Computed values

Q: What does DFT-LDA give for NbAl5 in Cm?
A: The mean density of states in a window of roughly ±0.2 eV centred on EF is 0.388 states/eV per atom.

Q: What does AM05 give for rock salt indium arsenide in Fm-3m (+2% biaxial strain in the (001) plane, other dimensions held)?
A: The mean density of states in a window of roughly ±0.2 eV centred on EF is 0.612 states/eV per atom and the average Fermi velocity is 8.002 10⁵ m/s.

Q: What does HSE06 hybrid DFT give for PdPt2Bi2 in R-3m (+2% biaxial strain in the (0001) plane)?
A: The lowest q = 0 optical phonon frequency ν_opt (minus sign if imaginary) is 66.20 cm⁻¹.

Q: What does mBEEF give for Hf₂Zr₂Al₃ in P6/mmm?
A: The volume per atom is 19.1 Å³ per atom.